MnFe2Ga3(131) surface (Cmmm) was studied in r²SCAN (remark: on (131), C next to Fe, O to Fe and Ga, at a higher saddle than the lowest, with the bond at 1.57 Å), where its transition-state energy for splitting CO2 in r2SCAN equals 0.51 eV.